compound & system & method & remark & result \\
\hline
interstitial O near the orthorhombic Hf$_{0.5}$Zr$_{0.5}$O$_2$(100)/amorphous SiO$_2$ interface & d = 0.8 Å into a-SiO$_2$ (interface 2), coordination 1 O + 1 Si for charge +2 and 1 Hf + 2 Si for charge -2 & r2SCAN & one site in one model; the same calculation in HSE06 missed its lab check & CTL (+1/0) relative to the o-Hf$_{0.5}$Zr$_{0.5}$O$_2$ VBM 0.70 eV \\
O vacancy with 2 N in place of 2 O beside it near the interface of orthorhombic Hf0.5Zr0.5O2(100) on amorphous Al2O3 & at a depth of 0.0 Å in amorphous Al$_2$O$_3$ from interface 1 & HISS & one site in one model; a metastable level in HSE06; involves a charge at which two N have bonded as N2 or its anion; the defect moves or rebonds away from this site; a nearby site is lower; a lower state of another sort isn't counted; includes a wider rearrangement of the stack; its depth differs with its charge; the same calculation in HSE06 missed its lab check & CTL (+6/+5) relative to the o-Hf$_{0.5}$Zr$_{0.5}$O$_2$ VBM 3.11 eV \\